{"formula": "BaSrIn2Sn2H2", "sg": "#6", "case": "1 + 1 superlattice", "xc": "SevenNet-l3i5 (machine-learned potential)", "bulk modulus K [GPa]": 32}
{"formula": "In2BrCl", "sg": "P4/mmm", "case": "1 + 1 superlattice", "xc": "HSE06", "bulk modulus K [GPa]": 17}
{"formula": "NbSeS", "sg": "#160", "case": "4 + 4 superlattice", "xc": "r²SCAN+D3(BJ)", "bulk modulus K [GPa]": 50}
{"formula": "ordered Pd2Te0.5S0.5", "sg": "#187", "case": "1 + 1 superlattice", "xc": "HSE06", "bulk modulus K [GPa]": 129}
{"formula": "SrGeN", "sg": "#129", "xc": "r2SCAN", "bulk modulus K [GPa]": 70}
{"formula": "Au3Sn", "sg": "Imm2", "xc": "PET-MAD-S 1.6 (machine-learned potential)", "bulk modulus K [GPa]": 93}
{"formula": "Cd4MgHgSe4Te2", "sg": "#25", "case": "1 + 1 superlattice", "xc": "PET-MAD-S 1.6 (machine-learned potential)", "bulk modulus K [GPa]": 43}
{"formula": "LaYOs4", "sg": "#51", "case": "2 + 2 superlattice", "xc": "r2SCAN", "bulk modulus K [GPa]": 197}
{"formula": "TiNbCu4Al2", "sg": "#123", "case": "1 + 1 superlattice", "xc": "MACE-MPA-0 (machine-learned potential)", "bulk modulus K [GPa]": 138}
{"formula": "MnFeCo", "sg": "#65", "case": "1 + 1 superlattice", "xc": "PET-OMat-S (machine-learned potential)", "bulk modulus K [GPa]": 165}
{"formula": "HfSnTe4", "sg": "#156", "case": "1 + 1 superlattice", "xc": "MACE-MPA-0 (machine-learned potential)", "remark": "doubtful: it relaxed to a cell whose proportions differ from the given one's by over 8%", "bulk modulus K [GPa]": 14}
{"formula": "ordered Fe3Si0.5Ge0.5", "sg": "#200", "case": "1 + 1 superlattice", "xc": "PBEsol", "bulk modulus K [GPa]": 182}